1. gaseous C2F3I, name: trifluoroiodoethylene: ωB97X-D3(BJ) lowest Hirshfeld (stockholder) charge at any one fluorine centre -0.06 e, highest Hirshfeld charge on any F atom -0.04 e, lowest Hirshfeld (stockholder) charge at any one carbon centre -0.05 e, highest Hirshfeld charge on any C atom 0.11 e, Hirshfeld charge on I 0.08 e
2. surface reaction CH<sub>3</sub>C(O)O* + O* ⟶ CH<sub>2</sub>C(O)O* + OH* on the Ir(111) slab: rev-vdW-DF2 (remark: this method missed its lab check) reaction barrier referenced to the separately adsorbed reactants 1.75 eV
3. a-In-Ti-O with an In:Ti atomic ratio of 5:1: DFT (r2SCAN) (remark: a learned potential made the glass; not checked against measurements) fraction of 4-fold coordinated In atoms 2 %, fraction of 5-fold coordinated In atoms 34 %, fraction of 6-fold coordinated In atoms 61 %, fraction of 7-fold coordinated In atoms 3 %
4. amorphous multicomponent oxide with In, Ga and Zn cations in a mole ratio of 1:2:1, O atom (neighbours Ga at 1.83 Å (which has 4 O), Ga at 2.02 Å (5 O), In at 2.29 Å (5 O), In at 2.49 Å (5 O); 2.78 Å from the defect) at an O vacancy holding two H (charge 0; as two H on metals; the missing O was bonded to 3 In; nearest metals In at 2.1 Å, In at 2.1 Å, In at 2.1 Å, Ga at 3.2 Å and Zn at 3.7 Å): HSE06 ΔSCF on r2SCAN geometries (remark: not checked against measurements; a learned potential made the glass) O 1s binding energy relative to the average for oxygen in the defect-free film -0.04 eV
5. gas-phase electron-impact dissociative ionization e + WO<sub>2</sub>I → WO<sub>2</sub>⁺ + I + 2e: PBE0-D3(BJ)//ωB97X-D3(BJ) (remark: not checked against measurements) 0 K thermochemical threshold energy 12.24 eV
6. H at an interstitial site in amorphous In-Zn oxide (In:Zn = 1:3 at. ratio), q = -1, H attached to an O that binds Zn at 2.03 Å, 2.11 Å and 2.16 Å, with the second-nearest O 2.41 Å from H: DFT (r2SCAN) (remark: a learned potential made the glass; this method's wavenumbers just missed their lab check) harmonic vibrational frequency of the O-H stretch 3675 1/cm, O–H bond length 0.969 angstrom, q<sub>Bader</sub>(H) 0.54 e
7. low-density amorphous InGaZnO<sub>4</sub> (5.53 g/cm³), O atom (bonded to 1 In, 1 Ga and 1 Zn; 2.69 Å from the defect) at an O vacancy holding one H (charge +1; as H on metal; the missing O was bonded to 2 In, 1 Ga and 1 Zn; nearest metals Ga at 1.7 Å, Zn at 2.0 Å, In at 2.6 Å, In at 2.9 Å and Ga at 3.2 Å): HSE06 on r2SCAN geometries (remark: such values missed their lab check; a learned potential made the glass) C_Q (e²qQ/h) of ¹⁷O 5.78 MHz
8. Hg3 Sr1 (P6<sub>3</sub>/mmc), r2SCAN-relaxed structure: hybrid DFT (HSE06) specific Sharvin conductance, (0001) plane 0.572 ×10¹⁵ S/m², specific Sharvin conductance, (10-10) plane 0.481 ×10¹⁵ S/m², specific Sharvin conductance, (11-20) plane 0.495 ×10¹⁵ S/m², specific Sharvin conductance, (10-11) plane 0.545 ×10¹⁵ S/m²
9. NH<sub>3</sub>/(2×2)-O/Ru(0001) with a quarter monolayer of hcp-site O, molecular adsorbate, areal density 0.99 nm⁻²: r2SCAN+rVV10 net Bader charge of the adsorbate 0.17 e, adsorption-induced work function change -0.84 eV
10. isolated neutral Y–Lu diatomic system, lowest state found, referenced to the free atoms: scalar-relativistic PBE0 (remark: not checked against measurements) interaction energy at a separation of 0.8 Å 565.1 eV, interaction energy at a separation of 0.9 Å 348.0 eV, interaction energy at a separation of 1 Å 217.8 eV, interaction energy at a separation of 1.1 Å 138.7 eV, interaction energy at a separation of 1.2 Å 90.24 eV, interaction energy at a separation of 1.3 Å 58.97 eV
11. the second intermediate in the aqueous cleavage of the Si-Si bond of Si(SiH3)F2-SiH3 (a cluster model of silicon) by HF with acetic acid, 3 further explicit waters, etchant at 1 mol/L, its parts already together, associative path; at this point: with the bond broken and a new group on the center: ωB97M-V/SMD//B3LYP-D4 IAO-derived charge of the silicon center 1.66 e, q<sub>IAO</sub>(leaving Si) -0.24 e
12. Zr(NEtMe)4 adsorbed on a free monolayer of WSe2, molecular adsorbate, areal density 0.66 nm⁻²: RPBE-D3//r2SCAN+rVV10 (remark: not checked against measurements) binding energy to the surface (negative if bound) -1.06 eV
13. amorphous SiO<sub>2</sub> film surface with an areal OH density of 4.1/nm², reaction [C4H9O3P]H* + Hf(OtBu)4 → [C4H9O3P]Hf(OtBu)3* + tBuOH (Hf(OtBu)4 = tetrakis(tert-butoxo)hafnium) at a full inhibitor layer of butylphosphonic acid (bound by BuPO3H2 + OH* → PC4H10O3* + H2O; 3.4 per nm²), cell footprint 1.45 nm², gas pressure set to 10 Pa: transition-state theory on r2SCAN+rVV10 (remark: not checked against measurements; crowded by its periodic images; from a constrained structure, not a true saddle; one patch of a glass that a learned potential made; the slab has a lower form; the top may be a constrained point on the way into the layer; with estimated vibrations) Arrhenius E<sub>a</sub> of the reaction from the adsorbed state at 250 °C 0.37 eV, log10 of the frequency factor for reaction of the adsorbed molecule in s⁻¹ at 250 °C 8.7, log k (base 10, k in s⁻¹) for the surface reaction from the adsorbed state at 250 °C 5.2
14. gas-phase reaction CH3CH2C(O)CHCHCCH → CH2C(O)CHCHCCH + CH3: optB88-vdW//PBE0-D3(BJ) (remark: not checked against measurements) ΔH_298K of reaction 331.4 kJ/mol
15. polar orthorhombic (Pca21) ZrO2 with Y on 6.25% of the cation sites, Ce on 3.12% of the cation sites and compensating vacancies on 1.56% of the O sites, stress-free, one quasi-random Zr29Y2CeO63 cell: hybrid DFT (HSE06) (remark: not checked against measurements) cell length a 5.282 angstrom, cell parameter b 5.086 angstrom, unit-cell edge c 5.121 angstrom
16. baddeleyite (zirconia), Zr vacancy, overall spin moment 1 μB when the defect charge is -3, 0 μB when it is -4: hybrid DFT (HSE06) (remark: one charge is never the lowest (negative U)) offset ΔQ of the potential energy curve minima for charge states -3 and -4 2.94 amu^½ Å, max. atomic displacement, -3/-4 0.30 angstrom
17. Sn in place of one Co atom 0.2 Å below the Al/Co-terminated CoAl(110) surface, Sn relaxes off the site: r2SCAN+rVV10 on rescaled rev-vdW-DF2 geometries (remark: the same calculation in rev-vdW-DF2 missed its lab check on pure metals; the slab may have a lower magnetic state; metastable, as the impurity lies lower away from the site) substitution energy (Sn taken from solid α-Sn, Co returned to ferromagnetic solid Co) -0.04 eV, segregation energy relative to the equivalent site 4.1 Å below the surface (negative if this site is favored) -4.27 eV
18. wurtzite-type GaN with dysprosium substituted on 33.3% of the cation sites, zero stress, single Ga<sub>32</sub>Dy<sub>16</sub>N<sub>48</sub> SQS, homogeneous polarization switching via the nonpolar h-BN-like phase: DFT-LDA (remark: not checked against measurements) activation barrier for ferroelectric switching 246.8 meV per formula unit, energy offset of the reversed-polarization state from the starting state, without dopant migration 0.9 meV per formula unit, ferroelectric polarization P<sub>s</sub> along c, half of the total reversal 2P_s 109.7 μC/cm²
19. O vacancy occupied by a single H atom in amorphous In-Ga-Zn-O (In:Ga:Zn = 4:2:3), charge +1, H coordinated by Ga at 1.64 Å and In at 1.92 Å, nearest-neighbour O of H at 2.66 Å: DFT (r2SCAN) (remark: a learned potential made the glass; this method's wavenumbers just missed their lab check) harmonic ν<sub>max</sub> of H 1677 1/cm, q<sub>Bader</sub>(H) -0.45 e
20. monoclinic HfO2 (P21/c), vacancy of Hf next to a vacancy of O, charge -3, spin 1/2, on the O site with 3 Hf at a mean 2.08 Å, about C1 symmetry, nucleus: O with 4 Hf at 2.15 to 2.23 Å, 2.23 Å from the atom with the most spin: hybrid DFT (HSE06) principal component of A(¹⁷O) with the smallest absolute value -7.59 MHz, intermediate-magnitude principal value of the ¹⁷O hyperfine tensor -7.74 MHz, ¹⁷O principal hyperfine coupling constant (largest in magnitude) -12.3 MHz, core-polarization contribution to the ¹⁷O isotropic hyperfine coupling constant 0.91 MHz
21. gaseous AgI, name: silver monoiodide: PBE0-D3(BJ)//ωB97X-D3(BJ) (remark: not checked against measurements) EA (adiabatic) 1.57 eV
22. polar o-Hf<sub>0.5</sub>Zr<sub>0.5</sub>O<sub>2</sub> with 12.5% of the cations replaced by Dy and 3.12% of the O sites left vacant as compensation, stress-free, single Hf<sub>14</sub>Zr<sub>14</sub>Dy<sub>4</sub>O<sub>62</sub> special quasirandom structure, collective polarization reversal through the Pbcm intermediate with oxygen crossing the cation planes: r2SCAN+rVV10 (remark: 4f levels left out) V/N<sub>cation</sub> at the transition state 33.75 Å³, calculated VBM–CBM gap (at the transition state) 3.70 eV
23. vapor-phase Mo(O<sub>2</sub>CH)<sub>2</sub> splitting into neutral Mo(O<sub>2</sub>CH) and O<sub>2</sub>CH fragments: r2SCAN-D4//ωB97X-D3(BJ) (remark: not checked against measurements) BDE at 0 K 5.11 eV
24. AlMe2Cl adsorbed on AlN(0001), with NH2 on three in four of the top Al atoms and NH3 on the rest, coverage 1.00 per nm², intact: RPA@PBEsol//r2SCAN+rVV10 (remark: not checked against measurements; the slab has an unscreened polarization field; counts from the monomer, though the vapour can be largely dimers) binding energy to the surface (negative if bound) -1.14 eV
25. (Ca, Si) co-doped layered hexagonal AlN with 8.33% Ca and 8.33% Si on the cation sites, layers held flat, cell and ions relaxed to zero stress, single Al<sub>40</sub>Ca<sub>4</sub>Si<sub>4</sub>N<sub>48</sub> SQS cell: HSE06 on r2SCAN+rVV10 geometries (remark: not checked against measurements) ΔE relative to wurtzite 241.5 meV per formula unit
26. interfacial W in the Ru(0001)/Ti(0001) coincidence cell, solute coverage 1 atom per 1.01 nm², 16:13 coincidence cell, 13.9° rotation, Ti strained 2.2% and 2.2%: DFT (r2SCAN) (remark: not checked against measurements; an idealized interface, with no sites tried inside the Ti; the conductor would break within itself first) surface segregation energy E<sub>seg</sub>^surf relative to substitution in bulk Ru, solute on the Ru fracture surface (negative if bound) -0.47 eV
27. Ta<sub>50</sub>C<sub>25</sub>N<sub>25</sub> (amorphous), NM calculation: DFT (r2SCAN) (remark: a learned potential made the glass) mean Bader charge per C atom -1.75 e, mean Bader charge per N atom -1.70 e, mean Bader charge per Ta atom 1.73 e
28. gas-phase abstraction from IrCl₃ by CH₃ to form IrCl₂ and CH₃Cl: transition-state theory with Eckart tunneling on ωB97M-V//ωB97X-D3(BJ) (remark: not checked against measurements; overstated, as the saddle lies below the reactants; strong spin-orbit coupling is left out) log10 of the per-collision reaction probability at 100 °C in the high-pressure limit -4.3, log10 of the per-collision reaction probability at 200 °C in the high-pressure limit -4.4, log10 of the per-collision reaction probability at 300 °C in the high-pressure limit -4.5, log10 of the per-collision reaction probability at 400 °C in the high-pressure limit -4.5
29. gas-phase oxidative addition Ru(C2H5)Cp(CO) + H2 → RuH2(C2H5)Cp(CO): PW6B95-D3(BJ)//ωB97X-D3(BJ) (remark: the same calculation in ωB97M-V missed its lab check on activation energies; part of the path wasn't followed, so the barrier may be higher; a lower saddle may exist; one step's saddle wasn't found in DFT) enthalpy of the singlet transition state for step 1 of 2 relative to the separated reactants at 298 K 58.4 kJ/mol
30. polar o-phase (Pca21) Hf<sub>0.5</sub>Zr<sub>0.5</sub>O<sub>2</sub> (001) film with 6 layers of metal ions and vacuum on both sides, P along c, Hf and Zr ordered on alternate planes, 1×2 in-plane supercell, transfer of 1 O²⁻ per 53 Å² from the negative side to the positive side: r2SCAN+rVV10 (remark: not checked against measurements; it may have no barrier to the lower form; rough, as the bare film leaves this phase; only metastable) per-pair energy of adding charges to the surfaces of the bare film (negative means energetically favourable) 1.977 eV
31. wurtzite Ga0.75Sc0.25N with In on 2.08% of the cation sites, stress-free, one quasi-random Ga35Sc12InN48 cell: HSE06 on r2SCAN+rVV10 geometries (remark: this method missed its lab check) calculated VBM–CBM gap (counting any defect levels) 3.57 eV
32. aqueous oxidation of the Si-Si bond of SiH3-SiH3 (a cluster model of silicon) by H2O2 with F⁻, stepwise oxidation by 1 molar preassociated etchant with 3 added explicit waters: PBE0-D3(BJ)/SMD//B3LYP-D4 (remark: this method missed its lab check) effective activation Gibbs energy at 25 °C (maximum rise above the lowest preceding minimum, reactants included) 90.2 kJ/mol, common logarithm of the transition-state theory (TST) rate per bond per second with 1 molar pre-associated etchant at 25 °C -3.0